Computed values

We ran r2SCAN on Ba₂CaF₆ in No. 71 and found that its hole effective mass along the b axis is 10 m_e, its hole eff. mass (a direction) is 20 m_e and its hole effective mass along c is 21 m_e.
When RbTlPbF₆ in No. 149 is calculated with r2SCAN, the hole effective mass in the ab plane is 4.8 m_e.
We ran r2SCAN on Na₂La₂Ti₃O₁₀ in No. 139 and found that its hole effective mass in the ab plane is 2.2 m_e and its hole effective mass along c is 18 m_e.
When Cu₃FeO₆ in No. 65 is calculated with r2SCAN+U, the hole effective mass along c is 1.6 m_e, the hole eff. mass (a direction) is 1.8 m_e and the hole effective mass along the b axis is 2.2 m_e.